formula & symmetry & system & method & substitution energy E_sub [eV] \\
\hline
IrCuGeS₄ & #74 & Si-on-Ge substitution (Si_Ge), sublattice concentration 1/4 & HSE06 & -0.9 \\
Al₄Cu₃PdLa₂ & #115 & Si-on-Al substitution (Si_Al) (site 1 of 3), sublattice concentration 1/16 & PBEsol & -0.4 \\
Mg2InSbN4 & Pmn21 & Ge substituting for Sb, 1 in 4 & r²SCAN+D3(BJ) & 0.6 \\
WTaZr₂C₄ & #10 & Mo-on-Ta substitution (Mo_Ta), sublattice concentration 1/4 & MACE-MPA-0 (machine-learned potential) & 1.6 \\